DFT results

Calculations on a bilayer of α-In2Se3 (fourfold side down) on α-In2Se3 (fourfold side up) midway between AcBbA BcCaB and AcBbA CaAbC stacking (at +4% biaxial strain, sites lettered from the bottom, anions in capitals) with DFT (LDA) (remark: not checked against measurements) yield a relative energy (AcBbA BcCaB stacking taken as zero) of 31.40 meV per unit cell and a distance from the top atomic plane of the lower layer to the bottom atomic plane of the upper layer of 2.960 Å. Calculations on a bilayer of α-In2Se3-type In2S3 (fourfold side down) on α-In2Se3-type In2S3 (fourfold side up) midway between AcBbA BcCaB and AcBbA CaAbC stacking (sites lettered from the bottom, anions in capitals) with optB86b-vdW (remark: not checked against measurements; a layer's own planes slip at some shifts, so it may keep its form only by symmetry; sensitive to the choice of valence shells) yield a relative energy (AcBbA BcCaB stacking taken as zero) of 20.49 meV per unit cell and a distance from the top atomic plane of the lower layer to the bottom atomic plane of the upper layer of 3.111 Å. With r2SCAN+rVV10, we obtain for a bilayer of α-In2Se3-type Ga2S3 (fourfold side down) on α-In2Se3-type Ga2S3 (fourfold side up) in AcBbA AbBcA stacking (sites lettered from the bottom, anions in capitals) (remark: not checked against measurements) a relative energy (AcBbA BcCaB stacking taken as zero) of 67.90 meV per unit cell and a distance from the top atomic plane of the lower layer to the bottom atomic plane of the upper layer of 3.845 Å. Calculations on a bilayer of α-In2Se3-type Ga2Se3 (fourfold side down) on α-In2Se3-type Ga2Se3 (fourfold side up) with its upper layer shifted 5/12 of the cell's long diagonal from AcBbA AbBcA stacking (sites lettered from the bottom, anions in capitals, AcBbA BcCaB is at 1/3) with r2SCAN+rVV10 (remark: not checked against measurements) yield a relative energy (AcBbA BcCaB stacking taken as zero) of 8.03 meV per unit cell, a distance from the top atomic plane of the lower layer to the bottom atomic plane of the upper layer of 3.361 Å and an electrostatic potential of the top vacuum region relative to the bottom one of -13.3 mV.